[PBEsol] cubic MgNbOsGa [F-43m]: volume per atom = 15.2 A^3/atom
[OFR2] hexagonal Mn3Ge [P63/mmc], Ir substituting for Ge, 1 in 6: DOS within ~0.4 eV of E_F = 1.058 states/eV per atom, spin polarization P close to the Fermi level = -7.62 %, cell spin magnetic moment = 56.55 μ_B, maximum local spin moment = 3.267 μ_B